Computed values

| Formula | Case | Theory | Electronic DOS in a window of about ±0.4 eV centered on the Fermi energy [states/eV per atom] |
|---|---|---|---|
| CrSi2-type niobium digermanide | W incorporated on the Nb sublattice (WNb), 1-in-9 replacement | AM05 | 0.353 |